{"formula": "Rb₃NiH₅", "sg": "#127", "xc": "DFT (r2SCAN)", "closest Ni–H contact distance [Å]": 1.53, "closest Rb–H contact distance [Å]": 2.79}
{"formula": "Y₂AlSiC", "sg": "#11", "xc": "DFT (r2SCAN)", "absorptive part ε2 of the interband dielectric function averaged from 800 to 2500 nm": 13}
{"formula": "Ca₃Au₈Sn", "sg": "#160", "case": "119Sn Mössbauer resonance", "xc": "DFT (r2SCAN)", "Sn IS vs. CaSnO₃ or SnO₂ [mm/s]": 2.57, "QS(Sn) [mm/s]": -0.08, "zz component of the Sn electric-field-gradient tensor in its principal axis system [×10²¹ V/m²]": 1.00, "asymmetry parameter of the electric field gradient at Sn": 0.00}
{"formula": "Ba₃SiO₃(PO₄)(OH)", "sg": "#5", "xc": "DFT (r2SCAN)", "volume per atom [Å3/atom]": 14}